formula; case; theory; remark; shortest bond length Ir-Ir [Å]; longest bond length Ir-Ir [Å]; bond length Ir-C (to the adsorbate) [Å]
bare Ir(111) slab; "surface Ir atom (bonded to 9 Ir, and to C of the adsorbate; 0.1 Å above the adsorbate-free surface's top heavy atom) beside the adsorbed product of the step AlMe2(OiPr) → AlMe(OiPr)* + Me*, θ = 0.98 nm⁻²"; r2SCAN+rVV10; the product may have lower forms; 2.70; 2.78; 2.11